With HSEsol, we obtain for AlCu3 (Pmmn) a DOS within ~0.4 eV of E_F of 0.257 states/eV per atom.
Calculations on TaMg2N3 (C2/c) with r2SCAN+SOC yield a theoretical smallest direct gap of 2.780 eV.
Calculations on Pt2HfSe3Te3 (Cm) with optB88-vdW yield a DOS within ~0.2 eV of E_F of 0.178 states/eV per atom.
Calculations on NiCu8 (I4/mmm) with PBEsol+DMFT yield a max. long-lived d moment (PM state) of 0.098 Bohr magnetons, a maximum equal-time d-shell moment of 0.959 Bohr magnetons and a quasiparticle mass renormalization of 1.161.
With HSE06, we obtain for Ir4In3YO14 (R-3m) a net spin moment of 0.1 μ_B/atom.
With HSE06, we obtain for CrInScF6 (C2) a volume of 18 A^3/atom.
Calculations on the (110) face of Pt5Co3 (P4/mmm) (3.8 Å thin film) with PBEsol yield a surface energy of 2.5 J/m2.
With rMS-RPBEl, we obtain for the (11-20) surface of YbCuSb (P63mc) (8.9 Å film) (remark: doubtful: it includes the strain energy of another functional's geometry) a surface energy of 0.9 J/m2.
With HSE06, we obtain for the point defect Ag(i)^{0} in Ag3CsBr6 (P1) (30-atom host supercell) a theoretical maximum gap around the Fermi energy of 2.468 eV.
With LDA, we obtain for the point defect Rb(Ba) (5-fold site) in YBa2O3F (P4/nmm) (sublattice concentration 1/8) (remark: doubtful: the moment doesn't fit the electron count, so bands are partly filled on this k-mesh) a theoretical maximum gap around the Fermi energy of 3.525 eV and a theoretical energy gap between occupied and unoccupied states of 0.000 eV.
Calculations on the point defect V(Ga)^{0} (6-fold site) in Ga9Cu2Y3 (C2/m) (28-atom host supercell) with BEEF-vdW yield a DOS within ~0.4 eV of E_F of 0.362 states/eV per atom.
Calculations on the (010) surface of PbCdOCl2 (P21/c) (12.0 Å film) with r2SCAN yield an electron affinity of 3.4 eV.